First-principles data

amorphous HfO2 with 6.7 OH per 100 Å² of surface, H2O adsorbed on a full inhibitor layer of ethanethiol (bound by EtSH + OH* → C2H5S* + H2O; 3.3 per nm²), 1.19 nm² cell, gas at 10 Pa; transition-state theory on optB88-vdW//r²SCAN+rVV10 (remark: r2SCAN+rVV10 missed its lab check on layers' densities and losses; one patch of a glass that a learned potential made; the reference surface relaxed to a lower form); log10 of the equilibrium fractional coverage by the intact molecule, ignoring reactions (250 °C) -6.3
bare (0001) face of ruthenium, H2O adsorbed on a full inhibitor layer of methanethiol (bound by MeSH → CH3S* + ½ H2; 6.3 per nm²), 1.57 nm² cell, gas at 10 Pa; transition-state theory on r²SCAN+rVV10 (remark: this method missed its lab check on layers' densities and losses); log10 of the equilibrium fractional coverage by the intact molecule, ignoring reactions (250 °C) -5.4
pristine TiN(100), Mo(CO)6 adsorbed on a full inhibitor layer of acetic acid (bound by AcOH → C2H3O2* + ½ H2; 5.6 per nm²), 1.78 nm² cell, gas at 10 Pa; transition-state theory on optB88-vdW//r²SCAN+rVV10 (remark: not checked against measurements; with estimated vibrations); log10 of the equilibrium fractional coverage by the intact molecule, ignoring reactions (250 °C) -7.4
bare Cu(111), SiH3(NSi2H6) adsorbed on a full inhibitor layer of butanethiol (bound by BuSH → C4H9S* + ½ H2; 6.1 per nm²), less one molecule per cell,, 1.48 nm² cell, gas at 10 Pa; transition-state theory on r²SCAN+rVV10 (remark: not checked against measurements; with estimated vibrations); log10 of the equilibrium fractional coverage by the intact molecule, ignoring reactions (250 °C) -8.3
bare (110) face of tungsten, (cyclopentadienyl)tris(dimethylamido)zirconium adsorbed on a full inhibitor layer of aniline (bound by aniline → C6H6N* + ½ H2; 2.7 per nm²), less one molecule per cell,, 1.48 nm² cell, gas at 10 Pa; transition-state theory on rev-vdW-DF2//r²SCAN+rVV10 (remark: not checked against measurements; with estimated vibrations); log10 of the equilibrium fractional coverage by the intact molecule, ignoring reactions (250 °C) -5.3
methyl-terminated amorphous SiO2 with residual OH (2.8 Si-CH3 and 1.4 OH per nm²), a model of SiOCH, TiI4 adsorbed on a full inhibitor layer of (dimethylamino)trimethylsilane (bound by SiMe3(NMe2) + H* → SiC3H9* + C2H7N; 0.7 per nm²), 1.45 nm² cell, gas at 10 Pa; transition-state theory on rev-vdW-DF2//r²SCAN+rVV10 (remark: not checked against measurements; one patch of a glass that a learned potential made; the slab may have a lower form; with estimated vibrations); log10 of the equilibrium fractional coverage by the intact molecule, ignoring reactions (400 °C) -10.4
bare cubic TaN(100), distorted, HfCl4 adsorbed on a full inhibitor layer of bis(dimethylamino)dimethylsilane (bound by SiMe2(NMe2)2 → SiC4H12N* + C2H6N*; 1.3 per nm²), 1.54 nm² cell, gas at 10 Pa; transition-state theory on rev-vdW-DF2//r²SCAN+rVV10 (remark: not checked against measurements; its electronic state is in doubt; the ideal slab's distortion is peculiar to this cell; with estimated vibrations); log10 of the equilibrium fractional coverage by the intact molecule, ignoring reactions (250 °C) -2.4
amorphous Si3N4 with 4.3 NH2 and 4.3 NH per nm², dicobalt hexacarbonyl tert-butylacetylene adsorbed, 1.16 nm² cell, gas at 10 Pa; transition-state theory on optB88-vdW//r²SCAN+rVV10 (remark: not checked against measurements; a lower, reacted state exists; one patch of a glass that a learned potential made; the slab has a lower form); log10 of the equilibrium fractional coverage by the intact molecule, ignoring reactions (250 °C) -4.7
wurtzite CoO(0001) with 5.7 bridging OH per nm² (a model of cobalt's native oxide), carrying the product of Mo(CO)6 → Mo(CO)5* + CO, H2 adsorbed, 1.40 nm² cell, gas at 10 Pa; transition-state theory on rev-vdW-DF2//r²SCAN+rVV10 (remark: not checked against measurements; this method nearly closes the oxide's gap); log10 of the equilibrium fractional coverage by the intact molecule, ignoring reactions (250 °C) -8.0